First-principles data

transition-state theory on r2SCAN+rVV10 run on a-Ta2O5 slab with 4.7 surface OH per nm², reaction O-H* + Ru(tmm)(CO)3 → O-Ru(CO)3(tmm·H)* (Ru(tmm)(CO)3 = tricarbonyl(trimethylenemethane)ruthenium), 10 Pa gas pressure, 1.27 nm² cell (remark: this method missed its lab check on sticking probabilities; a lower path may exist; one patch of a glass that a learned potential made; the slab has a lower form) finished: Arrhenius activation energy of the reaction from the adsorbed state at 250 °C = 1.10 eV, log10 of the prefactor of the reaction from the adsorbed state in s⁻¹ at 250 °C = 12.9, decadic logarithm of the rate coefficient in s⁻¹ for reaction out of the adsorbed state at 250 °C = 2.3, common logarithm of the rate coefficient for the reverse process (per second) at 250 °C = 3.5, log10(r_fwd / s⁻¹) per site at 250 °C, reverse reaction neglected = -2.8
transition-state theory on HSE06-D3(BJ)//r2SCAN+rVV10 run on a-Al2O3 slab with 7.2 surface OH per nm², reaction O-H* + Ru(EtCp)2 → O-Ru(EtCp)* + EtCpH (Ru(EtCp)2 = bis(ethylcyclopentadienyl)ruthenium) at a full inhibitor layer of (dimethylamino)trimethylsilane (bound by SiMe3(NMe2) + H* → SiC3H9* + C2H7N; 2.7 per nm²), less one molecule per cell,, 10 Pa gas pressure, 1.11 nm² cell (remark: not checked against measurements; an unconfirmed saddle; one patch of a glass that a learned potential made; the slab has a lower form; with estimated vibrations) finished: Arrhenius activation energy of the reaction from the adsorbed state at 250 °C = 3.06 eV, decadic logarithm of the rate coefficient in s⁻¹ for reaction out of the adsorbed state at 250 °C = -17.6, common logarithm of the rate coefficient for the reverse process (per second) at 250 °C = 1.6, log10 γ (γ = reaction probability per collision) at 250 °C = -26.8
transition-state theory on r2SCAN+rVV10 run on OH-terminated a-WO3 (4.1 OH/nm²) as a model for tungsten native oxide, reaction [C4H9O3P]H* + MoCl5 → [C4H9O3P]MoCl4* + HCl at a full inhibitor layer of butylphosphonic acid (bound by BuPO3H2 + OH* → PC4H10O3* + H2O; 1.4 per nm²), less one molecule per cell,, 10 Pa gas pressure, 1.46 nm² cell (remark: not checked against measurements; from a constrained structure, not a true saddle; one patch of a glass that a learned potential made; the true top may be higher; with estimated vibrations) finished: Arrhenius activation energy of the reaction from the adsorbed state at 400 °C = 0.63 eV, log10 of the prefactor of the reaction from the adsorbed state in s⁻¹ at 400 °C = 13.2, decadic logarithm of the rate coefficient in s⁻¹ for reaction out of the adsorbed state at 400 °C = 8.5, log10 γ (γ = reaction probability per collision) at 400 °C = -1.9
transition-state theory on rev-vdW-DF2//r2SCAN+rVV10 run on bare Cu(111) slab, reaction HfCp(NMe2)3 → C11H22HfN3* + H* (by C-H scission; HfCp(NMe2)3 = (cyclopentadienyl)tris(dimethylamido)hafnium) at a full inhibitor layer of methanesulfonic acid (bound by MeSO3H → CH3SO3* + ½ H2; 5.4 per nm²), 10 Pa gas pressure, 1.48 nm² cell (remark: not checked against measurements; a spectator ligand has slipped on or left its metal; an unconfirmed saddle; the inhibitors move aside, over an unknown barrier; the reference layer relaxed to a lower form; with estimated vibrations) finished: Arrhenius activation energy of the reaction from the adsorbed state at 250 °C = 1.83 eV, decadic logarithm of the rate coefficient in s⁻¹ for reaction out of the adsorbed state at 250 °C = -4.9, common logarithm of the rate coefficient for the reverse process (per second) at 250 °C = 1.9, log10 γ (γ = reaction probability per collision) at 250 °C = -19.0
transition-state theory on optB88-vdW//r2SCAN+rVV10 run on pristine TiN(100), reaction Ru(tmm)(CO)3 → Ru(tmm)(CO)2* + CO* (Ru(tmm)(CO)3 = tricarbonyl(trimethylenemethane)ruthenium) at a full inhibitor layer of N,N-dimethylaniline (bound by PhNMe2 → C8H10N* + ½ H2; 2.2 per nm²), 10 Pa gas pressure, 1.78 nm² cell (remark: not checked against measurements; its electronic state is in doubt; with estimated vibrations) finished: Arrhenius activation energy of the reaction from the adsorbed state at 250 °C = 1.88 eV, decadic logarithm of the rate coefficient in s⁻¹ for reaction out of the adsorbed state at 250 °C = -6.8, log10(r_fwd / s⁻¹) per site at 250 °C, reverse reaction neglected = -14.7
transition-state theory on ωB97M-V//r2SCAN+rVV10 run on a-SiO2 slab with 4.1 surface OH per nm², reaction O-H* + HfCp(NMe2)3 → O-Hf(C5H5)(NMe2)2* + HNMe2 (HfCp(NMe2)3 = (cyclopentadienyl)tris(dimethylamido)hafnium) at a full inhibitor layer of trimethoxy(propyl)silane (bound by Si(nPr)(OMe)3 + H* → SiC5H13O2* + CH4O; 2.8 per nm²), less one molecule per cell,, 10 Pa gas pressure, 1.45 nm² cell (remark: not checked against measurements; from a constrained structure, not a true saddle; one patch of a glass that a learned potential made; the slab has a lower form; the top may be a constrained point on the way into the layer; with estimated vibrations) finished: Arrhenius activation energy of the reaction from the adsorbed state at 250 °C = 1.00 eV, decadic logarithm of the rate coefficient in s⁻¹ for reaction out of the adsorbed state at 250 °C = 0.6, log10 γ (γ = reaction probability per collision) at 250 °C = -9.5
transition-state theory on r2SCAN+rVV10 run on (0001) surface of β-Si3N4 with 6.0 OH and 6.0 NH groups per square nanometre, reaction O-H* + MoCl5 → O-MoCl4* + HCl, 10 Pa gas pressure, 1.50 nm² cell (remark: this method missed its lab check on sticking probabilities; a higher saddle may lie on the way; includes a surface proton's move; the slab has a lower form) finished: Arrhenius activation energy of the reaction from the adsorbed state at 250 °C = 1.55 eV, log10 of the prefactor of the reaction from the adsorbed state in s⁻¹ at 250 °C = 13.2, decadic logarithm of the rate coefficient in s⁻¹ for reaction out of the adsorbed state at 250 °C = -1.7
transition-state theory on r2SCAN+rVV10 run on Cu2O(100) with bridging OH at an areal density of 5.6/nm², standing in for copper's native oxide, reaction O-H* + MoCl5 → O-MoCl4* + HCl at a full inhibitor layer of acetylacetone (enol) (bound by Hacac + OH* → C5H7O2* + H2O; 2.8 per nm²), less one molecule per cell,, 10 Pa gas pressure, 1.43 nm² cell (remark: not checked against measurements; an unconfirmed saddle; with estimated vibrations) finished: Arrhenius activation energy of the reaction from the adsorbed state at 400 °C = 0.97 eV, log10 of the prefactor of the reaction from the adsorbed state in s⁻¹ at 400 °C = 13.2, decadic logarithm of the rate coefficient in s⁻¹ for reaction out of the adsorbed state at 400 °C = 5.9, log10 γ (γ = reaction probability per collision) at 400 °C = 0.0
transition-state theory on r2SCAN+rVV10 run on bare W(110) slab, reaction Hf(MeCp)2Me(OMe) → C14H19HfO* + H* (by C-H scission; Hf(MeCp)2Me(OMe) = methoxo(methyl)bis(methylcyclopentadienyl)hafnium) at a full inhibitor layer of aniline (bound by aniline → C6H6N* + ½ H2; 2.0 per nm²), 10 Pa gas pressure, 1.48 nm² cell (remark: not checked against measurements; with estimated vibrations) finished: Arrhenius activation energy of the reaction from the adsorbed state at 250 °C = 0.53 eV, log10 of the prefactor of the reaction from the adsorbed state in s⁻¹ at 250 °C = 10.7, decadic logarithm of the rate coefficient in s⁻¹ for reaction out of the adsorbed state at 250 °C = 5.6, common logarithm of the rate coefficient for the reverse process (per second) at 250 °C = 4.8, log10 γ (γ = reaction probability per collision) at 250 °C = -3.4
transition-state theory on rev-vdW-DF2//r2SCAN+rVV10 run on hydroxylated h-La2O3(0001) with 10.0 OH nm⁻², reaction O-H* + HfCl4 → O-HfCl3* + HCl, 10 Pa gas pressure, 1.20 nm² cell (remark: this method missed its lab check on sticking probabilities; a higher saddle may lie on the way; includes a rearrangement of the surface; other bonds change too; the saddle may be that of another motion; the slab has a lower form; the surface has many forms, and lower ones may exist; with estimated vibrations) finished: Arrhenius activation energy of the reaction from the adsorbed state at 250 °C = 1.27 eV, decadic logarithm of the rate coefficient in s⁻¹ for reaction out of the adsorbed state at 250 °C = 0.6
transition-state theory on optB88-vdW//r2SCAN+rVV10 run on hydroxylated m-HfO2(-111) (2.3 terminal OH/nm², 2.3 bridging OH/nm²), reaction O-H* + HfCl4 → O-HfCl3* + HCl, 10 Pa gas pressure, 1.31 nm² cell (remark: r2SCAN+rVV10 missed its lab check on sticking probabilities; the saddle may be that of another motion; with estimated vibrations) finished: Arrhenius activation energy of the reaction from the adsorbed state at 250 °C = 0.47 eV, decadic logarithm of the rate coefficient in s⁻¹ for reaction out of the adsorbed state at 250 °C = 7.8, common logarithm of the rate coefficient for the reverse process (per second) at 250 °C = 12.7, log10 γ (γ = reaction probability per collision) at 250 °C = 0.0
transition-state theory on rev-vdW-DF2//r2SCAN+rVV10 run on bare Ru(0001) slab, reaction Hf(OtBu)4 → C16H35HfO4* + H* (by C-H scission; Hf(OtBu)4 = tetrakis(tert-butoxo)hafnium) at a full inhibitor layer of (dimethylamino)trimethylsilane (bound by SiMe3(NMe2) → SiC5H14N* + ½ H2; 1.9 per nm²), less one molecule per cell,, 10 Pa gas pressure, 1.57 nm² cell (remark: not checked against measurements; an unconfirmed saddle; the inhibitors move aside, over an unknown barrier; with estimated vibrations) finished: Arrhenius activation energy of the reaction from the adsorbed state at 250 °C = 0.38 eV, decadic logarithm of the rate coefficient in s⁻¹ for reaction out of the adsorbed state at 250 °C = 7.7, common logarithm of the rate coefficient for the reverse process (per second) at 250 °C = 5.9, log10 γ (γ = reaction probability per collision) at 250 °C = -4.9
transition-state theory on rev-vdW-DF2//r2SCAN+rVV10 run on bare Mo(110) slab, reaction HfCl4 → HfCl3* + Cl* at a full inhibitor layer of butanal (bound by butanal → C4H7O* + ½ H2; 5.9 per nm²), 10 Pa gas pressure, 1.54 nm² cell (remark: not checked against measurements; from a constrained structure, not a true saddle; includes a rearrangement of the surface; the top may be a constrained point on the way into the layer; with estimated vibrations) finished: Arrhenius activation energy of the reaction from the adsorbed state at 250 °C = 0.99 eV, decadic logarithm of the rate coefficient in s⁻¹ for reaction out of the adsorbed state at 250 °C = 3.3, log10(r_fwd / s⁻¹) per site at 250 °C, reverse reaction neglected = -6.1
transition-state theory on ωB97M-V//r2SCAN+rVV10 run on Si(100)-(2×1) with H-Si-Si-H surface dimers (one H per dimer atom), reaction Si-H* + Si(nPr)(OMe)3 → Si-OMe* + SiH(nPr)(OMe)2 (Si(nPr)(OMe)3 = trimethoxy(propyl)silane), 10 Pa gas pressure, 1.18 nm² cell (remark: r2SCAN+rVV10 missed its lab check on sticking probabilities) finished: Arrhenius activation energy of the reaction from the adsorbed state at 250 °C = 1.36 eV, decadic logarithm of the rate coefficient in s⁻¹ for reaction out of the adsorbed state at 250 °C = -3.5, common logarithm of the rate coefficient for the reverse process (per second) at 250 °C = 0.8, log10 γ (γ = reaction probability per collision) at 250 °C = -16.6
transition-state theory on optB88-vdW//r2SCAN+rVV10 run on bare Co(0001), reaction Hf(NMe2)4 → C8H23HfN4* + H* (by C-H scission; Hf(NMe2)4 = tetrakis(dimethylamido)hafnium) at a full inhibitor layer of acetic acid (bound by AcOH → C2H3O2* + ½ H2; 6.8 per nm²), 1.47 nm² cell, gas at 10 Pa (remark: not checked against measurements; the inhibitors move aside, over an unknown barrier; with estimated vibrations) finished: Arrhenius activation energy of the reaction from the adsorbed state at 250 °C = 1.88 eV, decadic logarithm of the rate coefficient in s⁻¹ for reaction out of the adsorbed state at 250 °C = -8.2, log10 γ (γ = reaction probability per collision) at 250 °C = -20.5
transition-state theory on r2SCAN+rVV10 run on a-TiO2 slab with 4.1 surface OH per nm², reaction C2H3O2* + H2 → AcOH + H* at a full inhibitor layer of acetic acid (bound by AcOH + OH* → C2H3O2* + H2O; 4.1 per nm²), 10 Pa gas pressure, 1.46 nm² cell (remark: this method missed its lab check on layers' densities and losses; a higher saddle may lie on the way; one patch of a glass that a learned potential made) finished: Arrhenius activation energy of the reaction from the adsorbed state at 250 °C = 1.70 eV, log10 of the prefactor of the reaction from the adsorbed state in s⁻¹ at 250 °C = 11.4, decadic logarithm of the rate coefficient in s⁻¹ for reaction out of the adsorbed state at 250 °C = -4.9, common logarithm of the rate coefficient for the reverse process (per second) at 250 °C = 10.1, log10 γ (γ = reaction probability per collision) at 250 °C = -20.0
transition-state theory on r2SCAN+rVV10 run on monoclinic ZrO2(-111), hydroxylated (4.5 bridging OH per nm²), reaction O-H* + Hf(NMe2)4 → O-Hf(NMe2)3* + HNMe2 (Hf(NMe2)4 = tetrakis(dimethylamido)hafnium) at a full inhibitor layer of aniline (bound by aniline + OH* → C6H6N* + H2O; 2.3 per nm²), 10 Pa gas pressure, 1.33 nm² cell (remark: not checked against measurements; from a constrained structure, not a true saddle; the top may be a constrained point on the way into the layer; with estimated vibrations) finished: Arrhenius activation energy of the reaction from the adsorbed state at 250 °C = 0.41 eV, log10 of the prefactor of the reaction from the adsorbed state in s⁻¹ at 250 °C = 12.1, decadic logarithm of the rate coefficient in s⁻¹ for reaction out of the adsorbed state at 250 °C = 8.2, common logarithm of the rate coefficient for the reverse process (per second) at 250 °C = 9.0, log10 γ (γ = reaction probability per collision) at 250 °C = -2.5
transition-state theory on rev-vdW-DF2//r2SCAN+rVV10 run on bare C54-TiSi2(001), reaction MoCl5 → MoCl4* + Cl* at a full inhibitor layer of acetic acid (bound by AcOH → C2H3O2* + H*; 3.2 per nm²), 1.57 nm² cell, gas at 10 Pa (remark: not checked against measurements; an unconfirmed saddle; the slab has a lower form; with estimated vibrations) finished: Arrhenius activation energy of the reaction from the adsorbed state at 400 °C = 0.09 eV, decadic logarithm of the rate coefficient in s⁻¹ for reaction out of the adsorbed state at 400 °C = 12.5, log10 γ (γ = reaction probability per collision) at 400 °C = 0.0